DFT results

According to r2SCAN+rVV10, the reaction MoO2Cl2 → MoOCl2* + O* at a full inhibitor layer of hexafluoroacetylacetone (enol) (bound by Hhfac → C5HO2F6* + ½ H2; 2.6 per nm²) on clean Mo(110) surface (supercell area of 1.54 nm²) (remark: not checked against measurements; other bonds change too; the inhibitors move aside, over an unknown barrier) has a reaction energy from the separated reactants to the adsorbed products of -2.35 eV.

At the RPBE//rev-vdW-DF2 level, the N2H4* → 2 NH2* step on Ir(111) bearing an adlayer of 7.8 NH/nm² (A = 1.03 nm²) (remark: not checked against measurements; the layer rearranges into a higher form than its reference, and a lower one may exist) shows a ΔEr (each adsorbed species calculated separately) of -0.72 eV.

According to r2SCAN+rVV10//rev-vdW-DF2, breakdown of CH2CCH2 already adsorbed on copper (111) into CH2C* and CH2* (remark: not checked against measurements) has a ΔEr (each adsorbed species calculated separately) of 0.96 eV.

According to ωB97M-V//r2SCAN+rVV10, the reaction MoOF4 → MoOF3* + F* on amorphous MoO3 with 4.1 OH per nm² (a model of molybdenum's native oxide) (1.46 nm² cell) (remark: not checked against measurements; one patch of a glass that a learned potential made) has a reaction energy from the separated reactants to the adsorbed products of -0.87 eV.

At the r2SCAN+rVV10//rev-vdW-DF2 level, the reaction SiFN(CH3)2* → SiN(CH3)2* + F* on Ni/Si-terminated NiSi(111) (remark: not checked against measurements; the surface itself rearranges) shows a ΔEr (each adsorbed species calculated separately) of -0.38 eV.

At the rev-vdW-DF2 level, the reaction Mo((CH3)3CN)2(N(CH3)2)* → Mo((CH3)3CN)(N(CH3)2)* + (CH3)3CN* on Si-terminated tetragonal MoSi2(112) (remark: this method puts whole depositions too far uphill) shows a ΔEr (each adsorbed species calculated separately) of -0.96 eV.

According to r2SCAN+rVV10//rev-vdW-DF2, the elementary step *SiCl3OC(CH3)(CHC(CH3)(O)) → *SiCl2OC(CH3)(CHC(CH3)(O)) + *Cl on the Si termination of RhSi(011) (structure type MnP, cell axes b < a < c) (remark: not checked against measurements; a lower, chelated state may have been missed) has a ΔEr (each adsorbed species calculated separately) of -1.37 eV.

At the rev-vdW-DF2//r2SCAN+rVV10 level, the reaction O-H* + Ru(EtCp)2 → O-Ru(EtCp)* + EtCpH (Ru(EtCp)2 = bis(ethylcyclopentadienyl)ruthenium) at a full inhibitor layer of trimethoxy(propyl)silane (bound by Si(nPr)(OMe)3 + H* → SiC5H13O2* + CH4O; 2.0 per nm²), less one molecule per cell, on amorphous WO3 with 4.1 × 10¹⁴ OH/cm² (model of W native oxide) (supercell area of 1.46 nm²) (remark: not checked against measurements; one patch of a glass that a learned potential made) shows a reaction energy from the separated reactants to the adsorbed products of 0.12 eV and a reaction energy from the separated reactants to the separated products of 1.01 eV.

At the r2SCAN+rVV10 level, the reaction RuO4 → RuO4(H)* (in which the surface's Si-H bond parts, with what it took from the surface in brackets) on β-Si3N4(0001) with 6.0 Si-H and 6.0 NH per nm² (1.50 nm² cell) (remark: not checked against measurements) shows a reaction energy from the separated reactants to the adsorbed products of -3.29 eV.

According to rev-vdW-DF2, the reaction Ti(CH3)Cp2* → Ti(CH3)(Cp)* + (Cp)* on Si-terminated C54-TiSi2(111) (remark: this method puts whole depositions too far uphill; the surface itself rearranges) has a ΔEr (each adsorbed species calculated separately) of 0.16 eV.

At the rev-vdW-DF2 level, the reaction MoNI* → MoI* + N* on Mo/N-terminated β-Mo2N(001) (remark: this method puts whole depositions too far uphill) shows a ΔEr (each adsorbed species calculated separately) of 0.48 eV.

At the ωB97M-V//r2SCAN+rVV10 level, the reaction SiHCl3 → SiHCl2* + Cl* (opening one of the surface's Si-O bonds) on dried amorphous SiO2 surface exposing strained Si sites (free OH density 1.4 nm⁻²) (supercell area of 1.45 nm²) (remark: not checked against measurements; one patch of a glass that a learned potential made; the slab has a lower form) shows a reaction energy to the adsorbed products relative to the separated reactants (annealed surface) of -1.47 eV.

According to RPBE//r2SCAN+rVV10, the reaction O-Hf(C5H5)(NMe2)2* + H2O → O-Hf(C5H5)(NMe2)(OH)* + HNMe2 (co-reactant's ligand exchange; following O-H* + HfCp(NMe2)3 → O-Hf(C5H5)(NMe2)2* + HNMe2; the grafted Hf is bonded to one O and one OH of the surface) on hydroxylated hexagonal-phase La2O3 (0001) (OH coverage = 10.0 nm⁻²) (surface supercell of 1.20 nm²) (remark: not checked against measurements; other bonds change too) has a reaction energy from separated reactants to separated products of -1.61 eV.

At the HSE06-D3(BJ)//r2SCAN+rVV10 level, the ligand transfer F* + CCl4 → Cl* + CFCl3, which hands Cl to a top Al atom (originally bonded to 3 O and 3 F) on α-Al2O3(0001) slab with a fluorinated surface holding 15.3 F per nm² (cell area 1.37 nm²) (remark: not checked against measurements; a surface atom is also pulled from its site) shows a reaction energy with products still adsorbed, relative to the separated reactants of 2.14 eV.

According to optB88-vdW//r2SCAN+rVV10, the reaction O-H* + Hf(NMe2)4 → O-Hf(NMe2)3* + HNMe2 (Hf(NMe2)4 = tetrakis(dimethylamido)hafnium) at a full inhibitor layer of trimethoxy(propyl)silane (bound by Si(nPr)(OMe)3 + H* → SiC5H13O2* + CH4O; 1.8 per nm²) on TiN(111), with a full layer of O in the places of the next N, and H on one O in three (1.62 nm² cell) (remark: not checked against measurements; a surface atom is drawn up, over an unknown barrier) has a reaction energy from the separated reactants to the adsorbed products of 0.58 eV.

According to r2SCAN+rVV10//rev-vdW-DF2, the surface reaction CCHCH2CO_ads → CCHCHCO_ads + H_ads on single-crystal Ru(0001) (remark: not checked against measurements) has a ΔEr (each adsorbed species calculated separately) of -0.55 eV.

According to rev-vdW-DF2 on r2SCAN+rVV10 geometries, the reaction P-O + H2O → P-OH + H-O of one molecule with one P-O bond in BPSG with an atomic ratio B:P:Si = 3:2:14 (modeled as Si28B6P4O75) (for one 1.58 Å P–O bond chosen for a low-energy transition state, attacked P bonded to 4 O, leaving O bonded to 1 P and 1 Si with a bond angle of 131°) (remark: the same calculation in r2SCAN+rVV10 missed its lab check on reaction energies; the glass is a bond-switching model) has an energy of reaction from the separated gas molecule and glass, negative when energetically favored of -0.50 eV.

According to r2SCAN+rVV10//rev-vdW-DF2, the reaction Al(Me-amd)I* → AlI* + Me-amd* on Al-terminated θ-CuAl2(001) (Me-amd: N,N'-dimethylacetamidinate) (remark: this method puts whole depositions too far uphill) has a ΔEr (each adsorbed species calculated separately) of 0.34 eV.

According to rev-vdW-DF2, the reaction Ta(NH3)Br5* → Ta(NH3)Br4* + Br* on N-terminated ε-TaN(10-11) (remark: this method puts whole depositions too far uphill) has a ΔEr (each adsorbed species calculated separately) of -3.50 eV.

According to RPBE//r2SCAN+rVV10, the reaction CH3* + H* → CH4(g) (recombinative desorption) at the two atoms of the upper terrace's last dimer (Si-CH3 and Ge-H) on otherwise H-covered Si(001)-2×1 with rebonded SB steps (4.73 nm² cell) (remark: not checked against measurements) has a reaction energy with products at infinite separation of 0.99 eV, a reaction energy to the adsorbed products, before desorption of 1.10 eV and an energy of desorption of the gaseous product of -0.11 eV.

According to RPBE//r2SCAN+rVV10, the reaction C5H13O2Si* + H2O → C5H14O2Si + OH* at a full inhibitor layer of trimethoxy(propyl)silane (bound by Si(nPr)(OMe)3 → SiC5H13O2* + CH2O* + ½ H2; 2.0 per nm²) on clean W(110) surface (supercell area of 1.48 nm²) (remark: r2SCAN+rVV10 missed its lab check on layers' densities and losses; the reference surface relaxed to a lower form) has a reaction energy from the separated reactants to the separated products of -1.03 eV.

According to RPBE//rev-vdW-DF2, AlClF2* → AlF2* + Cl* on Al/Co-terminated CoAl(110) (remark: this method puts whole depositions too far uphill) has a ΔEr (each adsorbed species calculated separately) of -0.16 eV.

At the rev-vdW-DF2 on r2SCAN+rVV10 geometries level, the reaction Si-O + HF → Si-F + H-O of one molecule with one Si-O bond in amorphous-phase Si4O5N2 (single typical site: bond length 1.62 Å, Si under attack with 4 O neighbors, departing O with 2 Si neighbors and a bond angle of 131°) (remark: the same calculation in r2SCAN+rVV10 missed its lab check on reaction energies; a learned potential made the glass) shows an energy of reaction from the separated gas molecule and glass, negative when energetically favored of 0.35 eV.

At the r2SCAN+rVV10//rev-vdW-DF2 level, the surface reaction NH2_ads → NH_ads + H_ads on single-crystal Ni(111) (remark: not checked against measurements) shows a ΔEr (each adsorbed species calculated separately) of -0.31 eV.